Calculated properties

We ran r²SCAN on trigonal Fe3Mn2Ni5 (space group P3m1) (remark: doubtful: it includes the strain energy of another functional's geometry) and found that its energy of formation is 0.20 eV/atom.